{"compound": "clean (111) surface of rhodium", "system": "surface Rh atom (bonded to H and 9 Rh, and to S of the adsorbate; 0.1 Å above the adsorbate-free surface's top heavy atom) beside reacted EtSH (split into C2H5S (on Rh) and H (on Rh)), surface concentration Γ = 1.01 nm⁻²", "method": "RPBE ΔSCF on r2SCAN+rVV10 geometries", "remark": "its lab check passed, but had no case like this; other products may be lower", "Fermi-referenced Rh 3d5/2 XPS binding energy calibrated to a single measured peak [eV]": 307.12, "Rh 3d5/2 CLS relative to the substrate component [eV]": -0.10}
{"compound": "(benzene)(1,3-cyclohexadiene)ruthenium adsorbed on Ru(0001), with a quarter layer of O in hcp hollows (2×2)", "system": "associative (non-dissociative) adsorption at 0.99 nm⁻²", "method": "r2SCAN+rVV10", "net QTAIM charge of the adsorbate [e]": 0.14, "ΔΦ [eV]": -1.37}
{"compound": "CrB-type CaSi", "space_group": "Cmcm, #63", "method": "HSE06 hybrid DFT", "remark": "not checked against measurements", "areal ballistic conductance for transport normal to the (111) plane [×10¹⁵ S/m²]": 0.256, "average Sharvin conductance per unit area over all plane orientations [×10¹⁵ S/m²]": 0.228}
{"compound": "an adatom of Au on free-standing monolayer GeSe (puckered)", "method": "rev-vdW-DF2", "remark": "not checked against measurements", "E^f[D^0] with fcc Au as the Au reservoir [eV]": 1.76}
{"compound": "Mg-doped, O-deficient tetragonal Hf₀.₅Zr₀.₅O₂ (P42/nmc) with Mg on 3.12% of cation sites and compensating vacancies on 1.56% of O sites", "system": "on a (001) polar-phase template at -2% epitaxial strain, in its own energetically favored orientation, one Zr₁₆Hf₁₅MgO₆₃ quasirandom configuration", "method": "DFT-LDA", "remark": "not checked against measurements", "shortest lattice parameter of the pseudocubic cell [angstrom]": 4.896, "second-longest pseudocubic lattice parameter [angstrom]": 5.084, "maximum pseudocubic lattice parameter [angstrom]": 5.111}
{"compound": "NiSi", "space_group": "Pnma", "system": "interstitial S", "method": "LAK + defect scattering theory", "remark": "not checked against measurements; a host atom left its site as it relaxed", "average residual resistivity per at.% over crystal directions, dilute limit [μΩ cm per at.%]": 37.0}
{"compound": "bare molybdenum(110)", "system": "bis(ethylcyclopentadienyl)ruthenium adsorbed on a full inhibitor layer of bis(dimethylamino)dimethylsilane (bound by SiMe2(NMe2)2 → SiC6H17N2* + ½ H2; 2.0 per nm²), less one molecule per cell,, 1.54 nm² periodic slab model", "method": "r2SCAN+rVV10", "remark": "not checked against measurements", "adsorption energy for molecular (undissociated) adsorption, negative if favourable [eV]": -2.11}
{"compound": "pair of neutral Nb and Ag atoms in vacuum", "system": "most stable electronic state found, E = 0 for the dissociated atoms", "method": "scalar-relativistic PBE0", "remark": "not checked against measurements", "pair potential V(r) at r = 0.7 Å [eV]": 944.5, "pair potential V(r) at r = 0.8 Å [eV]": 554.9, "pair potential V(r) at r = 0.9 Å [eV]": 330.4, "pair potential V(r) at r = 1 Å [eV]": 202.6, "pair potential V(r) at r = 1.1 Å [eV]": 127.5, "pair potential V(r) at r = 1.2 Å [eV]": 81.71}
{"compound": "wurtzite AlN with B on 16.7% of the cation sites", "system": "(0001) film at +2% biaxial strain, one quasi-random Al40B8N48 cell, uniform polarization reversal through the layered hexagonal structure", "method": "DFT (PBEsol)", "remark": "the same calculation in r2SCAN+rVV10 missed its lab check; real films switch at far lower fields", "intrinsic E_c from the steepest slope of the path (forward) [MV/cm]": 30.0, "intrinsic coercive field from the maximum slope of the switching path, backward [MV/cm]": 30.1}
{"compound": "the reaction CH3CHCHC* → CH2CHCHC* + H* on Al-terminated Al3Ti(110)", "method": "harmonic transition-state theory on rev-vdW-DF2", "remark": "this method missed its lab check on barriers", "log10 of the forward rate constant in s⁻¹ at 200 °C": 1.5, "log10 of the forward rate constant in s⁻¹ at 300 °C": 3.4, "log10 of the forward rate constant in s⁻¹ at 400 °C": 4.8, "log10 of the backward rate constant in site⁻¹ s⁻¹ at 300 °C and unit coverages": 5.7}
{"compound": "monoclinic InGaZnO₄", "space_group": "P2/m, #10", "system": "Nᵢ center, Ga and Zn ordered in rows, charge +1, spin 1, about Cs symmetry, nucleus: O with 2 Ga at 1.87 to 2.06 Å and 2 Zn at 1.98 to 1.99 Å, 3.57 Å from the atom with the most spin", "method": "r2SCAN on HSE06 geometries", "remark": "this charge is never the stable one; in a test radical the isotropic part was over 25% off the all-electron value", "a_iso(¹⁷O) [MHz]": -3.99, "axial component of the ¹⁷O hyperfine tensor, (A∥ − A_iso)/2 [MHz]": -1.43}
{"compound": "c-Si", "system": "B_{Si}–In_{Si} complex, defect charge of 0", "method": "r2SCAN meta-GGA", "remark": "such values missed their lab check; the ground state's spin is unsure; one k-point can split like atoms by about 0.3 eV; the frozen core may make Si's shifts 10 to 20% too large", "initial-state Si 2p BE shift vs. pristine bulk (one atom at 2.6 Å from the defect center, lower-valued of 2 distinct environments there) [eV]": -0.03, "initial-state Si 2p core-level binding energy shift relative to the pristine crystal, averaged over 2 atoms at 2.6 Å from the defect center (higher value of 2 inequivalent site types at that distance) [eV]": 0.03, "initial-state Si 2p BE shift vs. pristine bulk (one atom at 3.2 Å from the defect center, lower-valued of 2 distinct environments there) [eV]": -0.49, "initial-state Si 2p core-level binding energy shift relative to the pristine crystal, averaged over 2 atoms at 3.2 Å from the defect center (higher value of 2 inequivalent site types at that distance) [eV]": -0.42, "mean initial-state Si 2p binding energy shift of 5 atoms at 3.9 Å from the defect centre, relative to the pristine crystal [eV]": -0.04, "mean initial-state Si 2p binding energy shift of 5 atoms at 4.2 Å from the defect centre, relative to the pristine crystal [eV]": -0.16}
{"compound": "TMS-functionalized α-cristobalite SiO₂(101) with 2.4 O-TMS and 2.4 OH per nm²", "system": "surface C atom (bonded to 3 H, and to Cl of the adsorbate; 1.3 Å below the adsorbate-free surface's top heavy atom) beside reacted Cl2 (split into CH3Cl (with CH3 from the slab, with no bond to the surface) and Cl (on Si)), surface concentration Γ = 0.61 nm⁻²", "method": "r2SCAN on r2SCAN+rVV10 geometries", "remark": "one of several forms of this termination; other products may be lower", "Bader effective charge of carbon in the ground state [e]": 0.06, "C Bader charge (core-hole state, incl. hole charge) [e]": -0.93}
{"compound": "a-InGaZnO (In:Ga:Zn = 3:2:1)", "system": "O atom (neighbours In at 2.11 Å (which has 6 O), In at 2.15 Å (5 O), In at 2.19 Å (6 O), Zn at 2.20 Å (5 O); 3.28 Å from the defect) at an O vacancy (charge +1; the missing O was bonded to 2 In and 2 Ga; nearest metals In at 2.1 Å, Ga at 2.3 Å, In at 2.3 Å, Ga at 2.4 Å and In at 3.0 Å)", "method": "r2SCAN meta-GGA", "remark": "not checked against measurements; a learned potential made the glass; it may ionize in a larger cell; this form is never the stable one in HSE06", "isotropic hyperfine interaction constant of the ¹⁷O nucleus [MHz]": -66.4, "smallest-magnitude principal value of the ¹⁷O hyperfine tensor [MHz]": -60.1, "intermediate-magnitude principal value of the ¹⁷O hyperfine tensor [MHz]": -60.7, "largest-magnitude principal component of the oxygen-17 hyperfine interaction [MHz]": -78.3}
{"compound": "tetragonal perovskite BaTiO₃", "system": "Niᵢ center", "method": "G₀W₀@r2SCAN + r2SCAN relaxation energies", "remark": "the perfect host is probably unstable at 0 K; a lower state may be missing; less sure for a partly filled d or f shell; the host's gap is unsure; not converged with the cell's size; not checked against measurements", "(+3/+2) thermodynamic transition level above the valence band edge [eV]": 0.60}
{"compound": "a-GaZnO (Ga:Zn = 2:1)", "system": "Zn atom (bonded to 4 O; to 3 O without the defect; 3.26 Å from the defect) at an O vacancy (charge 0; the missing O was bonded to 1 Ga and 2 Zn; nearest metals Zn at 1.3 Å, Ga at 1.8 Å, Zn at 2.8 Å, Ga at 3.0 Å and Zn at 3.1 Å)", "method": "r2SCAN meta-GGA", "remark": "such values missed their lab check; a learned potential made the glass; includes a lasting rearrangement of the glass", "nuclear quadrupole coupling constant C_Q of ⁶⁷Zn [MHz]": 18.8, "asymmetry parameter η of the electric field gradient tensor": 0.51}
{"compound": "Al3Sc", "space_group": "Pm-3m", "system": "Na migration by the vacancy mechanism, on Al's site, paired with a vacancy of Al", "method": "optB86b-vdW on r2SCAN geometries", "remark": "the same calculation in r2SCAN missed its lab check", "activation energy of diffusion at a fixed vacancy concentration [eV]": 0.95}
{"compound": "a-Al₂O₃ with an OH site density of 7.2 sites/nm²", "system": "Mo(CO)6 adsorbed on a full inhibitor layer of butyl(dimethylamino)dimethylsilane (bound by SiMe2(nBu)(NMe2) + H* → SiC6H15* + C2H7N; 2.7 per nm²), less one molecule per cell,, 1.11 nm² supercell, gas pressure 10 Pa", "method": "transition-state theory on rev-vdW-DF2//r2SCAN+rVV10", "remark": "not checked against measurements; one patch of a glass that a learned potential made; the reference layer relaxed to a lower form; the slab has a lower form; with estimated vibrations", "base-10 logarithm of the equilibrium fractional coverage of the intact adsorbate at 250 °C, without reactions": -9.5}
{"compound": "pair of neutral F and As atoms in vacuum", "system": "lowest-energy spin-unrestricted solution found", "method": "scalar-relativistic r2SCAN", "net number of unpaired electrons at 0.15 Å": 0.00, "net number of unpaired electrons at 0.2 Å": 0.00, "net number of unpaired electrons at 0.25 Å": 2, "net number of unpaired electrons at 0.3 Å": 2, "net number of unpaired electrons at 0.35 Å": 2, "net number of unpaired electrons at 0.4 Å": 2}
{"compound": "CuAl2", "space_group": "I4/mcm", "system": "Sn on Al's site", "method": "r2SCAN meta-GGA", "magnetic moment on the Sn atom [Bohr magnetons]": 0.0, "trace of the relaxation volume tensor [Å^3]": 8.8, "minimum Sn-Cu distance [angstrom]": 2.65, "minimum Sn-Al distance [angstrom]": 2.75}
{"compound": "dissociation of adsorbed SiCl₂I into adsorbed SiClI and Cl on the Co/Si-terminated CoSi(100) surface", "method": "rev-vdW-DF2", "remark": "this method missed its lab check", "reaction barrier measured from the adsorbed reactant [eV]": 0.20}
{"compound": "atomic Cl adsorbed on Sc/Si-terminated ScSi(010) (axes c < a < b)", "method": "detailed balance with unit sticking on r2SCAN+rVV10//rev-vdW-DF2", "remark": "the same calculation in rev-vdW-DF2 missed its lab check on binding energies; the program warned about an electronic state", "common logarithm of the desorption rate coefficient k_des in s⁻¹ at 200 °C": -38.2, "common logarithm of the desorption rate coefficient k_des in s⁻¹ at 300 °C": -29.1, "common logarithm of the desorption rate coefficient k_des in s⁻¹ at 400 °C": -22.7}
{"compound": "a-InGaZnO (In:Ga:Zn = 4:2:3)", "system": "O atom (bonded to 3 In at 2.06 to 2.11 Å), quenched sample no. 6, free of defects", "method": "r2SCAN meta-GGA", "remark": "such values missed their lab check; a learned potential made the glass", "oxygen-17 quadrupolar coupling C_Q [MHz]": 4.56, "asymmetry parameter η of the electric field gradient tensor": 0.43}
{"compound": "ZnCl₂ adsorbate on hydroxylated hexagonal wurtzite ZnO(10-10) with surface densities of 3.0 nm⁻² terminal OH, 3.0 nm⁻² bridging OH and 3.0 nm⁻² H₂O", "system": "associative (non-dissociative) adsorption at 0.75 nm⁻²", "method": "ωB97M-V//r2SCAN+rVV10", "remark": "not checked against measurements; a bond of the surface opens", "energy of adsorption, negative when adsorption is favorable [eV]": -2.15}
{"compound": "180° domain wall on (100) in ferroelectric orthorhombic Pca2_1 HfO₂ with Ce substituted for Hf at the wall", "system": "defect of charge 0 at (0, 0, 0) in paraelectric parent coordinates, one per 51 Å² of wall, tetragonal pattern unreversed, polar layers unshifted", "method": "r2SCAN on r2SCAN+rVV10 geometries", "remark": "not checked against measurements", "unsigned energy difference of the defect between the two domains [eV]": 0.005}
{"compound": "(111) surface of iridium with 25% of its fcc hollows occupied by oxygen in a 2×2 superstructure", "system": "Cl atom (in Cl4Ta; bonded to Ta, and to Ir of the surface; Cl-Ta 2.56 Å, Cl-surface Ir 2.40 Å; one of 2 alike) of reacted TaCl5 (split into Cl4Ta (on Ir and O) and Cl (on Ir)), surface concentration Γ = 0.98 nm⁻²", "method": "r2SCAN ΔSCF on r2SCAN+rVV10 geometries", "remark": "not checked against measurements; other products may be lower", "Cl 2p3/2 XPS chemical shift (work function of the adsorbate-free surface added) from the average of the chemically distinct Cl atoms bonded to Ta in gas-phase TaCl₅ [eV]": -2.24, "initial-state part of the Cl 2p3/2 shift (relative to Cl bonded to Ta in gaseous TaCl5, the mean over its unlike such atoms, after adding the adsorbate-free surface's work function) [eV]": 0.24, "final-state (screening) part of the Cl 2p3/2 shift (relative to Cl bonded to Ta in gaseous TaCl5, the mean over its unlike such atoms, after adding the adsorbate-free surface's work function) [eV]": -2.48}
{"compound": "2H-AlN", "system": "Mg_{Al} center, direction-averaged, defect charge -1, carrier-phonon scattering not included", "method": "r2SCAN + T-matrix and Boltzmann transport", "remark": "this method missed its lab check on dopants that give free carriers; the defect's scattering is probably a little low", "number density of defects degrading the 300 K lattice thermal conductivity by 10% [cm⁻³]": 4.2e+19, "number density of defects degrading the 300 K lattice thermal conductivity by 50% [cm⁻³]": 6.7e+20}
{"compound": "amorphous In-Ga-Zn oxide (In:Ga:Zn = 1:1:4)", "system": "O atom (neighbours Zn at 2.01 Å (which has 4 O), In at 2.15 Å (5 O), In at 2.16 Å (6 O), Zn at 2.18 Å (5 O)), defect-free, quenched sample 2, 1 eV broadening, energy scale calibrated to ZnO's measured peak", "method": "r2SCAN with a full core hole", "remark": "such values missed their lab check; a learned potential made the glass", "E_onset (O K-edge, σ = 0.25 Mb) [eV]": 531.30, "centroid energy of the O K-edge absorption spectrum between 528 and 548 eV [eV]": 538.34, "O K-edge NEXAFS peak position (1st of 4) [eV]": 533.3, "absorption peak position E_peak at the O K edge (peak 2 of 4) [eV]": 537.8, "O K-edge absorption peak energy (3rd of 4 peaks) [eV]": 540.3, "oxygen K-edge absorption peak energy (4th of 4 peaks) [eV]": 544.6}
{"compound": "4-layer stack of InSe in AbbA CaaC AbbA BaaB stacking", "system": "stacking notation starts at the bottom, capitals mark anions", "method": "rev-vdW-DF2", "remark": "not checked against measurements", "E_VBM − E_vac (top side) [eV]": -5.639, "CBM vs. vacuum (top surface) [eV]": -5.033}
{"compound": "uncovered (111) face of CoSi₂ with a terminal silicon–cobalt–silicon trilayer", "system": "O atom (bonded to H and C) of intact adsorbed acetic acid, surface concentration Γ = 0.91 nm⁻²", "method": "RPBE ΔSCF on r2SCAN+rVV10 geometries", "remark": "its lab check passed, but had no case like this; at best metastable, as a reacted form is lower", "Fermi-referenced O 1s XPS binding energy calibrated to a single measured peak [eV]": 533.32}
{"compound": "the product complex of the gas-phase ligand exchange MoO2Br2 + Al(C2H5)3 → MoO2(C2H5)Br + Al(C2H5)2Br", "system": "singlet", "method": "ωB97M-V//ωB97X-D3(BJ)", "remark": "not checked against measurements", "enthalpy at 298 K with respect to the infinitely separated reactants [kJ mol⁻¹]": -169.8}
{"compound": "gas-phase abstraction reaction of RhCl₃ with CH₃ to give RhCl₂ and CH₃Cl", "method": "r2SCAN-D4//ωB97X-D3(BJ)", "remark": "the same calculation in ωB97M-V missed its lab check on activation energies; a ground state's spin is unsure", "transition-state enthalpy relative to the free reactants at 298 K for the quartet pathway [kJ mol⁻¹]": -73.0}